We ran r2SCAN+rVV10 on CdMnTe2 (R3m) and found that its volume is 33 Å³ per atom.
When ilmenite-type MnSnO3 (R-3) is calculated with r2SCAN+U, the density is 6.08 g/cm³ and the energy above competing phases is 1 meV/atom.
We ran diffusion Monte Carlo on cohesion (with LDA's fixed nodes) on sodium octahydridotriborate (Pmn2_1, No. 31) and found that its cohesive energy by diffusion Monte Carlo is 3.39 eV per atom.
We ran the RPA on formation and cohesion (on r2SCAN's orbitals) on As1 Hg1 P1 (I2_12_12_1, No. 24) (remark: from grey As) and found that its formation energy by the RPA is 0.081 eV per atom.